gas-phase conversion of AlHCl2 to AlH2Cl via protonolysis by H2 with release of HCl by r2SCAN-D4//ωB97X-D3(BJ) (remark: the same calculation in ωB97M-V missed its lab check on activation energies; the saddle lies below the separated products) → enthalpy of the singlet transition state relative to the separated reactants at 298 K 125.9 kJ mol⁻¹
homogeneous gas reaction in which InHF2 and SiH4 swap ligands to yield InH2F and SiH3F by PBE0-D3(BJ)//ωB97X-D3(BJ) (remark: not checked against measurements) → enthalpy of the singlet transition state relative to the separated reactants at 298 K -2.5 kJ mol⁻¹
the gas-phase oxygen transfer WCp2 + N2O → WOCp2 + N2 by PBE0-D3(BJ)//ωB97X-D3(BJ) (remark: the same calculation in ωB97M-V missed its lab check on activation energies; spin-contaminated; strong spin-orbit coupling is left out; a far lower saddle may exist) → enthalpy of the singlet transition state relative to the separated reactants at 298 K 45.1 kJ mol⁻¹
gas-phase conversion of GeH4 to GeH3OCH2CH3 via protonolysis by CH3CH2OH with release of H2 by ωB97M-V//ωB97X-D3(BJ) (remark: this method missed its lab check on activation energies) → enthalpy of the singlet transition state relative to the separated reactants at 298 K 174.4 kJ mol⁻¹
gas-phase protolysis MoH2(EtCp)2 + HCOOH → MoH(EtCp)2(HCOO) + H2 by PBE0-D3(BJ)//ωB97X-D3(BJ) (remark: the same calculation in ωB97M-V missed its lab check on activation energies) → enthalpy of the singlet transition state relative to the separated reactants at 298 K 134.7 kJ mol⁻¹
gas-phase conversion of Ta(OH)3Cl2 to Ta(OH)4Cl via protonolysis by H2O with release of HCl by ωB97M-V//ωB97X-D3(BJ) (remark: this method missed its lab check on activation energies; the saddle lies below the separated products) → enthalpy of the singlet transition state relative to the separated reactants at 298 K 1.5 kJ mol⁻¹
gas-phase conversion of MoF6 to Mo(CH3S)F5 via protonolysis by CH3SH with release of HF by PBE0-D3(BJ)//ωB97X-D3(BJ) (remark: the same calculation in ωB97M-V missed its lab check on activation energies) → enthalpy of the singlet transition state relative to the separated reactants at 298 K 51.4 kJ mol⁻¹
gas-phase conversion of HfCl3F to HfCl2F2 via protonolysis by HF with release of HCl by ωB97M-V//ωB97X-D3(BJ) (remark: this method missed its lab check on activation energies) → enthalpy of the singlet transition state relative to the separated reactants at 298 K -8.4 kJ mol⁻¹
the gas-phase protolysis Si(CH3)3(OH) + H2O → Si(CH3)2(OH)2 + CH4 by r2SCAN-D4//ωB97X-D3(BJ) (remark: the same calculation in ωB97M-V missed its lab check on activation energies) → enthalpy of the singlet transition state relative to the separated reactants at 298 K 158.9 kJ mol⁻¹
gas-phase abstraction Mo(PhEt)2 + CH3 → Mo(cyclo[C(CH2CH2)CHCHCHCHCH])(PhEt) + CH4, PhEt: ethylbenzene by r2SCAN-D4//ωB97X-D3(BJ) (remark: the same calculation in ωB97M-V missed its lab check on activation energies) → doublet TS enthalpy relative to isolated reactants (T = 298 K) 38.0 kJ mol⁻¹
gas-phase abstraction by CH3 from the copper aminoalkoxide Cu(dmap)2, yielding Cu(CH3N(CH3)CHCH(CH3)O)(dmap) and CH4, dmap: 1-dimethylamino-2-propoxide by r2SCAN-D4//ωB97X-D3(BJ) (remark: the same calculation in ωB97M-V missed its lab check on activation energies) → enthalpy of the singlet transition state relative to the separated reactants at 298 K 101.1 kJ mol⁻¹
gas-phase conversion of SiF3I to SiF2I2 via protonolysis by HI with release of HF by r2SCAN-D4//ωB97X-D3(BJ) (remark: the same calculation in ωB97M-V missed its lab check on activation energies) → enthalpy of the singlet transition state relative to the separated reactants at 298 K 163.1 kJ mol⁻¹